Simulation summary

Crystal	Space group	Method	Calculated direct band gap [eV]	Calculated band-gap energy (incl. SOC) [eV]
Sr3N2	C2/m	HSE06 hybrid DFT	1.71	1.59